Calculated properties

RPBE predicts that Bi7Si (Pm-3m) (remark: doubtful: it includes the strain energy of another functional's geometry) has a mixing energy relative to Si and Bi in the Pm-3m structure of 129.4 meV per atom.